Simulation summary

According to r²SCAN on r²SCAN+rVV10 geometries, the reaction Si-C + H2 → Si-H + H-C of one molecule with one Si-C bond in hydrogenated amorphous silicon carbonitride (SiCN:H) with 39% H (modelled as Si36N22C28H54) (mean over 3 typical bonds) (remark: the same calculation in r2SCAN+rVV10 missed its lab check on reaction energies; the glass is a bond-switching model) has a ΔEr with respect to the isolated gas molecule and the empty glass host (exothermic if < 0) of 1.59 eV.